Simulation summary

| Crystal | Space group | Case | Theory | Remark | Result |
|---|---|---|---|---|---|
| α-Al₂O₃ | R3̄c, No. 167 | La_Al-Si_Al associate, charge 0, spin 1/2, about C1 symmetry, nucleus: O with 3 Al at 1.81 to 2.01 Å, 2.35 Å from the atom with the most spin | PBEsol on HSE06 geometries | this charge is never the stable one | isotropic hyperfine parameter a for ¹⁷O -96.5 MHz; anisotropic ¹⁷O hyperfine coupling constant b (A∥ = a + 2b) -11.8 MHz; C_Q(¹⁷O) 1.85 MHz; net unpaired spin inside the atomic Voronoi polyhedron 0.092 electrons |
| interstitial O in amorphous InGaZnO4 | - | at a site where it rests at charge 0 as a peroxide ion, with O bonded to Ga at 1.88 Å, Zn at 2.07 Å, and O bonded to Zn at 2.00 Å, Zn at 2.22 Å, Fermi level at the conduction band minimum, against ½O2 | HSE06 (relaxed in HSE06) | a learned potential made the glass; not checked against measurements, and a related check on crystals missed; one site in one model; includes a lasting rearrangement of the glass; a lower form of another sort isn't counted | energy of formation for charge state -1 0.26 eV |
| one Pt atom on free-standing single-layer trigonal-prismatic (1H) MoS₂ with one top-face S vacancy, at 6% biaxial tensile strain | - | - | r2SCAN+rVV10 | this method missed its lab check | relative energy of the deepest site (zero: adatom on pristine sheet) -2.70 eV; E_TS for penetration vs. adatom on the pristine sheet -0.73 eV |
| H-Ge(111) surface with each top Ge atom singly terminated | - | etch step (*Ge)GeCl3 + H2O(g) → *GeH + GeCl3(OH)(g) (H2O breaking the last Ge-Ge back bond), lateral cell size: 1.25 nm² | r2SCAN+rVV10 | its k-points omit Γ, so the gap may be too wide | slab valence band maximum (VBM) including surface states, relative to vacuum, before reaction -5.34 eV; LUMO level of the slab before the etch step (E_vac = 0) -3.85 eV; top of the slab's occupied states relative to vacuum at the end of the step, with any evolved gas removed -4.69 eV |
| PbZrO₃ | Pbam, No. 55 | Cr_Zr center | DD-RSH-CAM | this charge state isn't settled | d_NN(Cr–O) at q = -1 2.00 Å; Cr displacement from the ideal lattice site, charge state -1 0.08 Å; d_NN(Cr–O) at q = -2 2.06 Å; Cr displacement from the ideal lattice site, charge state -2 0.05 Å; d_NN(Cr–O) at q = -3 1.97 Å; Cr displacement from the ideal lattice site, charge state -3 0.81 Å |
| a-In-Ga-O (cation ratio In:Ga = 1:5) | - | O atom (neighbours Ga at 1.80 Å (which has 4 O), Ga at 1.82 Å (3 O); 2.64 Å from the defect) at an O vacancy (charge 0; the missing O was bonded to 1 In and 2 Ga; nearest metals Ga at 1.3 Å, Ga at 1.8 Å, In at 2.4 Å, Ga at 3.3 Å and Ga at 3.6 Å), 1 eV broadening applied, energy calibrant: measured ZnO peak | r2SCAN with half a core hole | such values missed their lab check; a learned potential made the glass | O K-edge NEXAFS peak position (5th of 5) 544.3 eV |
| H/Si(100)-(2×1) (1 ML, one H per dimer atom) | - | C atom (in C13H17HfO; bonded to H, 2 C and Hf; one of 8 alike) of the adsorbed product of the step Si-H* + Hf(MeCp)2Me(OMe) → Si-Hf(MeCp)2(OMe)* + CH4, adsorbed at a surface density of 0.85 × 10¹⁴ per cm² | PBEsol ΔSCF on r2SCAN+rVV10 geometries | not checked against measurements; the product may have lower forms | core-level C 1s binding-energy shift (relative to C bonded to H, 2 C and Hf in gaseous Hf(MeCp)2Me(OMe), a mean over 4 such atoms) -0.34 eV |
| P-substituted Si₃Ge (P-4m2 host, 0.521% P occupancy of the Si sites, 1.9×10²⁰ dopants per cm³) | - | ordered alloy, q = 0 dopants in a periodic supercell, 4 Si first neighbours, undoped-host r2SCAN lattice parameters, -42m site symmetry, scalar-relativistic | TASK on r2SCAN geometries | not checked against measurements; another form is close in energy, and other methods may prefer it | number of free electrons per dopant atom 1 |
| HfZrO₄ | Pc, No. 7 | Ga_Hf-Hᵢ associate, polar orthorhombic phase, Hf and Zr in alternate (001) planes, charge +1, spin 1/2, about C1 symmetry, nucleus: H with 1 O at 0.98 Å and 1 Zr at 2.42 Å, part of the defect, 3.43 Å from the atom with the most spin | DD-PBE0 on HSE06 geometries | a lower, rearranged state exists | ¹H isotropic hyperfine coupling constant 0.09 MHz; ¹H anisotropic hyperfine constant b (A∥ = a + 2b) 1.59 MHz; net unpaired spin inside the atomic Voronoi polyhedron 0.001 electrons |
| o-HfO₂ | Pca2₁, No. 29 | Ta_Hf-Hᵢ associate, charge -1, spin 1/2, about C1 symmetry, nucleus: Ta with 1 H at 1.82 Å and 7 O at 2.02 to 2.73 Å, part of the defect and with the most spin | DD-PBE0 on HSE06 geometries | the electron may be partly the host's own | net unpaired spin inside the atomic Voronoi polyhedron 0.663 electrons |
| bare W(110) surface | - | C atom (bonded to H, N and 2 C; one of 2 alike) of intact adsorbed SiH3(NiPr2), adsorbed at a surface density of 0.88 × 10¹⁴ per cm² | RPBE ΔSCF on r2SCAN+rVV10 geometries | its lab check passed, but had no case like this; partly dissociated, with a bond stretched by over 18%; at best metastable, as a reacted form is lower; the hole is probably overscreened in this small cell; a charge-transfer final state, so the main line may lie higher | C 1s binding energy (referenced to the Fermi level, calibrated to one measured line) 285.79 eV |
| zircon-type HfSiO₄ | - | La_Hf-Hᵢ associate, charge +1, spin 1/2, about C1 symmetry, nucleus: Si with 4 O at 1.61 to 1.66 Å, 2.83 Å from the atom with the most spin | HSE | the defect's images may have set the spin's place; the isotropic part lacks core polarization | ²⁹Si a_iso 13.2 MHz; A_dip(²⁹Si) (A∥ = A_iso + 2A_dip) -0.57 MHz |
| H-terminated Si₀.₅Ge₀.₅(100)-(2×1), one H per dimer atom, with F replacing H at 1.6 nm⁻² | - | recoil ejection of SiF from the surface, collective outward surface-normal recoil of 7.872 eV on SiF, 1 Si-Si and 2 Si-Ge substrate bonds, Si 1.55 Å below the highest atom, 1.22 nm² cell, 0 K, one trajectory | r2SCAN molecular dynamics | - | SiF restoring force (t = 10.3 fs) 3.61 eV/Å; SiF restoring force (t = 19.3 fs) 4.34 eV/Å; SiF restoring force (t = 32.8 fs) 2.17 eV/Å; SiF restoring force (t = 47.8 fs) 0.95 eV/Å; SiF restoring force (t = 64.3 fs) 1.13 eV/Å; SiF restoring force (t = 83.8 fs) 1.03 eV/Å |
| HfN | Fm3̄m, No. 225 | unsupported (110) film with a thickness of 0.64 nm, made, 4-atomic-layer film with current flowing along [001] at 300 K | r²SCAN | not checked against measurements; magnetic here, unlike the bulk, perhaps spuriously; functionals differ widely on its moments | width-normalised ballistic conductance for a chemical potential shift of -0.2 eV 5.29 G₀/nm; width-normalised ballistic conductance for a chemical potential shift of -0.1 eV 5.50 G₀/nm; width-normalised ballistic conductance for a chemical potential shift of +0.1 eV 6.44 G₀/nm; width-normalised ballistic conductance for a chemical potential shift of +0.2 eV 6.89 G₀/nm |
| Nb | Im3̄m, No. 229 | cobalt replacing niobium at the pure screw (1/2)⟨111⟩ dislocation, dislocation with b = 1/2⟨111⟩ lying along ⟨111⟩, defect–image distance 8.5 Å along the line | GGA-PBEsol | the same calculation in r2SCAN missed its lab check in other metals; only the best place tried, as it's hardly bound or is repelled | defect–dislocation interaction energy, with attraction counted as positive -0.04 eV |
| V_O complex with 2 N replacing 2 neighboring O, near the a-HfO₂/a-In₃GaZn₂O₈ interface | - | 0.5 Å from interface 1 on the amorphous In₃GaZn₂O₈ side | r²SCAN | one site in one model; the glass itself may hold the carrier; involves a charge at which two N have bonded as N2 or its anion; the defect moves or rebonds away from this site; the same calculation in HSE06 missed its lab check | E(+6/+5) − E_V, with E_V of amorphous In₃GaZn₂O₈ 0.84 eV |
| amorphous 1:1:4 indium-gallium-zinc oxide | - | H atom (neighbours In at 1.78 Å (which has 4 O), In at 2.10 Å (4 O), Zn at 2.19 Å (4 O); nearest O at 2.28 and 2.66 Å) at an O vacancy holding two H (charge 0; as two H on metals; the missing O was bonded to 1 In, 1 Ga and 2 Zn; nearest metals Ga at 1.8 Å, Zn at 2.1 Å, In at 2.4 Å, Zn at 2.6 Å and Ga at 3.3 Å) | LAK on r2SCAN geometries | such values missed their lab check, which had only other elements; a learned potential made the glass | ²H quadrupole coupling constant C_Q 0.049 MHz; η_Q 0.57 |
| amorphous HfOF2 | - | reaction Hf(acac)2* + F* + Hacac(g) → Hf(acac)3* + HF(g) at a top Hf atom (originally bonded to 6 F), 1.39 nm² cell | r2SCAN+rVV10 | not checked against measurements; a state may be metastable; crowded by its periodic images; one site of one small amorphous model | reaction energy of the ligand's uptake -0.20 eV |
| amorphous-phase Ga₂O₃ | - | O atom (neighbours Ga at 1.86 Å (which has 4 O), Ga at 1.88 Å (4 O), Ga at 1.92 Å (2 O); 2.72 Å from the defect) at an O vacancy with one H 2.1 Å away (charge 0; as H on metal; the missing O was bonded to 2 Ga; the metals nearest to the vacant site are Ga at 1.2 Å, Ga at 2.2 Å, Ga at 3.2 Å, Ga at 3.5 Å and Ga at 3.5 Å) | HSE06 on r2SCAN geometries | not checked against measurements; a learned potential made the glass; this form is never the stable one in HSE06 | isotropic hyperfine interaction constant of the ¹⁷O nucleus -50.5 MHz; principal value of A(¹⁷O) with the smallest magnitude -45.5 MHz; principal ¹⁷O hyperfine coupling constant of intermediate magnitude -45.7 MHz; largest-magnitude principal value of the ¹⁷O hyperfine tensor -60.4 MHz |
| *HCOOH → *CHOH + *O over Rh(100) | - | - | harmonic transition-state theory on optB88-vdW//rev-vdW-DF2 | the same calculation in rev-vdW-DF2 missed its lab check on barriers | decadic logarithm of the forward rate coefficient in s⁻¹ at 200 °C 2.9; decadic logarithm of the forward rate coefficient in s⁻¹ at 300 °C 4.5; decadic logarithm of the forward rate coefficient in s⁻¹ at 400 °C 5.6; log10 of the reverse rate constant in s⁻¹ at 300 °C, per site at unit coverages 4.9; base-10 logarithm of the reactive sticking coefficient at 300 °C -4.7 |
| amorphous 10:1:1 indium-gallium-zinc oxide | - | O atom (neighbours In at 2.06 Å (which has 5 O), In at 2.11 Å (5 O), In at 2.15 Å (5 O)), defect-free, melt-quenched sample 5, broadened by 1 eV, energy scale aligned to the experimental peak of ZnO | r2SCAN with a full core hole | not checked against measurements; a learned potential made the glass | O K-edge XAS peak cross-section (1st of 3 peaks) 0.82 Mb; X-ray absorption cross-section σ at the 2nd of 3 O K-edge peaks 0.79 Mb; oxygen K-edge X-ray absorption cross section at peak 3 of 3 0.41 Mb |
| ZnO | - | Os_Zn center, charge +1, spin 3/2, about Cs symmetry, nucleus: Zn with 4 O at 1.95 Å, 3.47 Å from the atom with the most spin, mean of 2 alike | r2SCAN on HSE06 geometries | the ground state is unsure; the isotropic part lacks core polarization | isotropic hyperfine coupling constant of ⁶⁷Zn 7.39 MHz; b(⁶⁷Zn) (hyperfine convention A∥ = a + 2b) 0.58 MHz |
| Al₄Sb₃As | P4̄3m, No. 215 | P_Al center, alloy with an ordered atomic arrangement | r2SCAN+rVV10 with HSE06 band edges | spin-orbit coupling matters here, and is left out; a charge may not be stable | (2+/1+) defect level above the top of the valence band 0.28 eV; (2+/1+) defect level below the bottom of the conduction band 1.15 eV |
| pre-reaction complex of the gas-phase oxidative addition Ru(CO)₃ + PH₃ → RuH(PH₂)(CO)₃ | - | singlet state | ωB97X-D3(BJ) | - | S − S(separated reactants) at 298 K and 1 bar -152.9 J/(mol K); total Hirshfeld charge of the reactant 1 fragment -0.19 e |
| interstitial O near the interface of amorphous SiO₂ on amorphous InGaZnO₄ (model 2) | - | 4.0 Å into the amorphous InGaZnO4 from interface 2, bonded to 2 In + 1 Zn at charge +1, bonded to 2 In + 1 Zn at charge -2, Fermi level at the VBM of amorphous InGaZnO4, against O2 molecules | HSE | one site in one model; the defect moves or rebonds away from this site; not converged with the cell's size; its depth differs with its charge; not checked against measurements | formation energy for a defect charge of -1 2.77 eV |
| a-In-Zn-O (cation ratio In:Zn = 1:1) | - | In atom (bonded to 7 O at 2.21 to 2.36 Å), undefected host, quenched structure no. 7 | r²SCAN | such values missed their lab check, which had only other elements; a learned potential made the glass | indium-115 quadrupolar coupling C_Q 126 MHz; η_Q 0.49 |
| amorphous 3:2:1 indium-gallium-zinc oxide | - | O atom (bonded to 3 In and 1 Ga at 1.94 to 2.22 Å), undefected host, quenched structure no. 5 | r²SCAN | such values missed their lab check; a learned potential made the glass | oxygen-17 quadrupolar coupling C_Q 2.70 MHz; η_Q 0.50 |
| CH₃C(CH)CH₃* → CH₃C(C)CH₃* + H* on Al/Ru-terminated RuAl(110) | - | - | r2SCAN+rVV10//rev-vdW-DF2 | not checked against measurements; the slab's lower magnetic state isn't used | reaction energy with each species adsorbed separately -0.63 eV |
| α-cristobalite SiO₂(101) surface with 2.4 OSi(CH3)3 and 2.4 OH groups per nm² | - | N atom (in a molecule with no bond to the surface; bonded to 2 C) of intact adsorbed 1,2,4-triazole, adsorbed at a surface density of 0.61 × 10¹⁴ per cm² | PBEsol ΔSCF on r2SCAN+rVV10 geometries | its lab check passed, but had no case like this; one of several forms of this termination | E_B(N 1s) (adsorbate-free surface E_vac = 0, calibrated to one experimental line) 404.09 eV |
| an O vacancy near the interface of orthorhombic HfO2(100) on amorphous Al2O3 | - | 0.1 Å into the amorphous Al2O3 from interface 2, at a site bonded to 2 Al + 2 Hf, Fermi level at the VBM of orthorhombic HfO2, against O2 molecules | HISS | one site in one model; not checked against measurements | formation energy for a defect charge of +1 1.47 eV; formation energy for a defect charge of 0 6.29 eV; formation energy for a defect charge of -1 12.40 eV; formation energy for a defect charge of -2 18.60 eV |
| a-Ga-Zn-O (cation ratio Ga:Zn = 1:2) | - | O atom (bonded to 1 Ga and 2 Zn; 3.07 Å from the defect) at interstitial H (charge -1; as a hydroxyl; nearest metals Zn at 2.2 Å, Zn at 2.4 Å, Zn at 2.4 Å, Zn at 2.4 Å and Zn at 2.7 Å) | HSE06 on r2SCAN geometries | such values missed their lab check; a learned potential made the glass; metals trap two of the electrons, and in HSE06 such forms are almost never as stable as charge +1; includes a lasting rearrangement of the glass | oxygen-17 quadrupolar coupling C_Q 4.38 MHz |
| F diffusion along the (20-21)[1-210] symmetric tilt grain boundary in hcp Ru | - | - | GGA-PBEsol | the same calculation in r2SCAN missed its lab check | relative stability of substitutional F (energy above the lowest-energy F state there) 0.00 eV; relative stability of the F_Ru–V_Ru pair (energy above the most stable F state there) 1.22 eV; relative stability of the F interstitial (energy above the lowest-energy F state there) 1.34 eV |